Computed values

crystal & space group & case & method & remark & result \\
\hline
C14 MgCo2 & P63/mmc & (0001) surface, ending in half a plane of Co over Mg & r²SCAN & - & tensile surface stress averaged over directions 1.7 N/m \\
MgBeS2 & I-42d & Fe-for-Mg substitution & r2SCAN with HSE06 band edges & further charges may be stable & unpaired electrons (charge +1) 5; unpaired electrons (charge 0) 4; unpaired electrons (charge -1) 3 \\
(10-11) calcium nitride bromide surface & R-3m & terminated by a half layer of Br, with Ca beneath, from the bulk band edges & HSE06 & - & ionization potential 5.12 eV \\
LiGeBO4 & I-4 & F-for-O substitution & r2SCAN with HSE06 band edges & further charges may be stable & zero phonon line (hole capture at charge -1) 4.72 eV; relaxation energy (hole capture at charge -1) 1.50 eV; mean phonon energy (hole capture at charge -1) 75 meV; lower bound on the Huang Rhys factor (hole capture at charge -1) 19.8; classical barrier to nonradiative capture (hole capture at charge -1) 1.74 eV; emission peak if radiative (hole capture at charge -1) 3.22 eV \\
fergusonite yttrium niobate & - & Y-site vacancy & r2SCAN with HSE06 band edges & further charges may be stable & zero phonon line (electron capture at charge 0) 3.82 eV; relaxation energy (electron capture at charge 0) 1.59 eV; mean phonon energy (electron capture at charge 0) 66 meV; lower bound on the Huang Rhys factor (electron capture at charge 0) 24.1; classical barrier to nonradiative capture (electron capture at charge 0) 0.78 eV; emission peak if radiative (electron capture at charge 0) 2.23 eV \\
Hg(OH)F & P212121 & (010) surface, ending in OF over Hg2H2, from the bulk band edges & r²SCAN & - & electron affinity 5.25 eV \\
(110) tetragonal arsenic pentoxide surface & - & terminated by 2 O (out of AsO2), with As (out of AsO2) and 2 O beneath & r²SCAN & - & mean surface energy 1.12 J/m²; mean tensile surface stress averaged over directions -0.7 N/m \\
(001) UH12C8O6 surface & P-1 & terminated by a half layer of U, with O beneath & r2SCAN+rVV10 & - & filled surface states above valence top 0.39 eV; empty surface states below conduction bottom 0.50 eV; tensile surface stress averaged over directions -0.3 N/m \\
W0.103Mo0.897S2 & R3m & random mixed crystal & r2SCAN+rVV10 & - & mean nearest neighbour distances (Mo–S) 2.40 Å; mean nearest neighbour distances (W–S) 2.40 Å \\
gold(I) chloride & I4_1/amd & S-for-Cl substitution, chemical potentials set by the host's decomposition products & r2SCAN+rVV10 with HSE06 band edges & - & formation energy with Fermi level at valence band top (charge +1) 1.67 eV; formation energy with Fermi level at valence band top (charge 0) 0.76 eV; formation energy with Fermi level at valence band top (charge -1) 1.83 eV \\
(001) iron(III) selenate surface & P2_1/c & O-terminated, with O and 2 O beneath & r2SCAN+U & - & moment within spheres of topmost atoms (Fe) 3.90 μB \\
(111) Heusler LaAg2In surface & - & Ag-terminated, with In beneath & r²SCAN & - & work function 3.89 eV \\
SrMgSi & Pnma & Mg self-interstitial, at the allowed chemical potentials that minimize its formation energy & r2SCAN with HSE06 band edges & further charges may be stable & formation energy with Fermi level at valence band top (charge +2) 2.05 eV; formation energy with Fermi level at valence band top (charge +1) 2.37 eV; formation energy with Fermi level at valence band top (charge 0) 2.72 eV \\
eringaite (calcium scandium silicate) & - & neutral Sc-site vacancy, under scandium-rich conditions & r²SCAN & - & formation energy 15.49 eV \\
Mg2Al2S5 & P-3m1 & S self-interstitial, at the allowed chemical potentials that minimize its formation energy & r2SCAN+rVV10 with HSE06 band edges & further charges may be stable & formation energy with Fermi level in mid gap 1.91 eV \\
(10-12) SnV2O6 surface & P-31m & O-terminated, with V, O and O beneath & r²SCAN & - & moment within spheres of topmost atoms (V) 0.01 μB \\